DFT results

## Zn3BeSe4 (space group P-43m)
HSE06 results
computed band gap: 2.99 eV

## tetragonal Ta₃Ru₈Al₃Sn₂(110) surface (space group P4/mmm)
r²SCAN+rVV10 results
surface energy: 2.74 J/m²

## monoclinic YBiO₄ (space group C2/c)
r²SCAN+rVV10 results
formation energy: -2.28 eV per atom

## monoclinic Tl₄Cu₁₁Sn₃O₁₈(001) surface (space group C2/m)
r²SCAN+U+rVV10 results
ionization energy: 4.84 eV

## tetragonal BaAu₂O₄ (space group I4₁/a), start: r²SCAN
G0W0@r²SCAN results
least direct gap by G0W0 from r2SCAN: 3.28 eV
excess of the least direct gap over the band gap by G0W0 from r2SCAN: 0.03 eV

## tetragonal Tl₂TeO₆ (space group P4₂/mnm)
PBEsol results
formation energy: -0.84 eV per atom

## hexagonal BaW₃N₆ (space group P6̄2m)
r2SCAN results
remark: the magnetic order is undecided
largest atomic moment: 0.14 μB
magnetisation: 0.00 T
size of the spin polarisation at Fermi level: 0.00 %
lead of parallel spins over the best other order: -2 meV per magnetic atom

## tetragonal La₂MgO₂ (space group I4/mmm)
r2SCAN results
magnetic moment: 0.00 μB per atom